formula, symmetry, system, functional, remark, result
Pd₇GaAs₂, I4/mmm, "(100) surface, 7.9 Å thick layer", WC, doubtful: it includes the strain energy of another functional's geometry, γ_surf 1.28 J/m^2
AuCu₃, I4/mmm, -, HSE06, -, DOS near EF (about ±0.2 eV) 0.224 states/eV per atom; average vF 13.16 10⁵ m/s
NaCl-type cerium monoxide, -, "(001) surface, 9.8 Å thick layer", GAM, -, vacuum work function 2.58 eV
MgZnHfO₄, Cm, -, HSE06, -, ΔHf -2.80 eV atom⁻¹
Hf₃VAl₂C₂, P3m1, "(11-20) surface, 4.7 Å thick layer", HSE06, -, DOS near EF (about ±0.2 eV) 0.524 states/eV per atom
Ir₈Co, I4/mmm, -, MACE-MPA-0 (machine-learned potential), without LO-TO splitting, highest Γ-point phonon frequency 189 cm^-1
HgZn₂S₂Se, R3m, -, HSE06, -, theoretical largest spacing between adjacent energy levels near the Fermi level 1.032 eV; theoretical energy of the lowest unoccupied state relative to the highest occupied state 1.032 eV
Nb₃V, Fm-3m, -, PET-MAD-S 1.6 (machine-learned potential), -, lowest q = 0 optical phonon frequency ν_opt (minus sign if imaginary) 151.7 cm^-1
Ba₅Ga₂Al₃Sn, P-6m2, -, HSE06, -, ΔHf -0.50 eV atom⁻¹
Ti4CP2N, P-3m1, "(11-20) surface, 4.7 Å film", PET-OMAD-S (machine-learned potential), -, γ_surf 2.49 J/m^2
ordered Hf₀.₂₅Zr₀.₇₅Se₂, R-3m, -, PBE0-1/3, -, theoretical energy band gap 2.07 eV
double perovskite La₂ZnPtO₆, -, "(010) surface, 11.4 Å thick layer", r2SCAN, -, ionization potential 5.40 eV
Ca5VO6, C2/m, "N substituting for O (site 1 of 2), 1 in 24", r2SCAN, not the ground state, ΔE_sub 3.86 eV
ordered Sn₀.₄Ge₀.₂Si₀.₄, C2/m, -, PBEsol, -, polycrystalline transverse sound velocity 2.815 km/s; ΘD (elastic) 314.7 K
MnHfAs2O8, I-4m2, "neutral O vacancy (2-fold site), 36-atom cell", PBEsol, not the ground state, net magnetic moment of the simulation cell (spin only) 15 μ_B; largest local magnetic moment (spin contribution) 4.310 μ_B
SrCu₂AsSb, P4/nmm, "Sn on the Sb site (SnSb), 1/8 substitution", PBEsol, -, DOS near EF (about ±0.4 eV) 0.341 states/eV per atom
Fe₇Al₄Ge₆, Im-3m, "Si on the Al site (SiAl), 1/8 substitution", r2SCAN, doubtful, DOS near EF (about ±0.4 eV) 0.382 states/eV per atom; spin polarization near the Fermi level -52.87 %; net magnetic moment of the simulation cell (spin only) 17.7 μ_B; largest local magnetic moment (spin contribution) 2.023 μ_B
Y₂Au₂Si₃, P2₁/m, "neutral Si vacancy defect (VSi) (6-fold site), supercell size: 28 atoms, reference: pure elements", HSE06, doubtful: it includes the strain energy of another functional's geometry, formation energy 0.97 eV
TiTa2Se4, C2/m, "(110) surface, 13.1 Å film", HISS, doubtful, electron affinity χ 4.07 eV
Ca₆NiAs₂, P-62m, "(10-10) surface, 20.4 Å thick layer", LDA, -, theoretical energy band gap 0.00 eV
Sr₃Li₂AuSn₃, R32, -, r²SCAN+SOC, -, ΔHf -0.66 eV atom⁻¹
TaMo₃Se₈, Pm, "two-dimensional structure, 2-layer", r²SCAN-L, -, DOS near EF (about ±0.2 eV) 0.357 states/eV per atom
RbSnCl₃ (rubidium tin trichloride), P2₁/m, "(100) surface, 16.5 Å thick layer", HSE06, -, γ_surf 0.09 J/m^2
BaAu3Ga2, P6/mmm, "In substituting for Au, 1 in 18", r²SCAN+SOC, -, DOS near EF (about ±0.4 eV) 0.398 states/eV per atom
Ti₄AuAsN₂, P-6m2, "(11-20) surface, 7.7 Å thick layer", HSE06, doubtful: it includes the strain energy of another functional's geometry, γ_surf 1.81 J/m^2
CdIn₄Sb₄S, Cm, "Ge on the Sb site (GeSb) (site 4 of 4), 1/12 substitution", rev-vdW-DF2, doubtful: it includes the strain energy of another functional's geometry, ΔE_sub 0.88 eV
Ca₃Co₄Si₄, I-42m, "Ga on the Si site (GaSi), 1/12 substitution", PBEsol, -, DOS near EF (about ±0.4 eV) 0.562 states/eV per atom
RhPd₃Te₆, R3, "Br on the Te site (BrTe) (site 2 of 2), 1/18 substitution", HSE06, -, DOS near EF (about ±0.4 eV) 0.411 states/eV per atom
CoNi2Ga6, P-3m1, "Au substituting for Ni, 1 in 8", PBEsol, -, DOS near EF (about ±0.4 eV) 0.516 states/eV per atom
Mg₃HfCo₈, P3m1, "neutral antisite Mg on the Co sublattice (MgCo) (site 3 of 4), supercell size: 36 atoms, reference: pure elements", r2SCAN, -, formation energy 1.00 eV
HfTaGaC, P-3m1, -, SevenNet-0 (machine-learned potential), -, incompressibility 134 GPa
ScZr4In5, P4/mmm, "(101) surface, 9.3 Å film", LDA, -, vacuum work function 4.00 eV